DFT results

polar orthorhombic HfO2 (space group 29) with cation-site Mg at 3.12% and compensating O vacancies on 1.56% of the O sublattice, (001) film, in-plane biaxial strain -2%, a single quasi-random Hf31MgO63 configuration | r²SCAN+rVV10 | ECN of Mg: 5.7 | mean bond distance of Mg to its bonded neighbours: 2.090 Å | ECN of Hf: 6.7 | mean bond distance of Hf to its bonded neighbours: 2.112 Å | ECN of O: 3.4 | mean bond distance of O to its bonded neighbours: 2.110 Å